DFT results

rev-vdW-DF2//r2SCAN+rVV10 gives the reaction MoOF4 → MoOF3* + F* on amorphous HfO<sub>2</sub> surface with an OH density of 6.7 nm⁻² (A = 1.19 nm² per cell) (remark: r2SCAN+rVV10 missed its lab check on barriers; a higher saddle may lie on the way; includes a rearrangement of the surface; one patch of a glass that a learned potential made; other bonds change too; the adsorbed molecule has a nearly broken bond) an E<sub>a</sub> from the adsorbed state of 0.90 eV.

harmonic transition-state theory on optB88-vdW//rev-vdW-DF2 gives the reaction Ni(iPr-dad)* → Ni* + iPr-dad* on Ni/Si-terminated NiSi(111) (iPr-dad: 1,4-diisopropyl-1,4-diazabutadiene) (remark: the same calculation in rev-vdW-DF2 missed its lab check on barriers; the barrier may be too low, as DFT didn't follow the whole path; the barrier may be far too high, as the path may not begin at the reactant's lowest pose) a decadic logarithm of the forward rate coefficient in s⁻¹ at 200 °C of 2.8, a decadic logarithm of the forward rate coefficient in s⁻¹ at 300 °C of 4.6 and a decadic logarithm of the forward rate coefficient in s⁻¹ at 400 °C of 5.8.

HSE06 on r2SCAN geometries gives an O atom (neighbours Ga at 1.84 Å (which has 3 O), In at 2.10 Å (6 O), In at 2.11 Å (5 O); 3.34 Å from the defect) at an O vacancy (charge +1; the missing O was bonded to 2 In and 2 Ga; nearest metals Ga at 1.8 Å, In at 2.5 Å, Ga at 2.6 Å, In at 2.8 Å and Ga at 3.4 Å) in amorphous indium gallium oxide with an atomic In:Ga ratio of 2:1 (remark: a learned potential made the glass; it may ionize in a larger cell; this form is never the stable one in HSE06) a local s spin magnetization inside the PAW sphere of 0.006 electrons and a p component of the local spin magnetization in the PAW sphere of 0.025 electrons.

rev-vdW-DF2 predicts that adsorbed CO on Si-terminated NiSi<sub>2</sub>(111) has a minimum bond length from adsorbed-species carbon to surface silicon of 1.85 Å and an intra-adsorbate C–O bond length of 1.15 Å.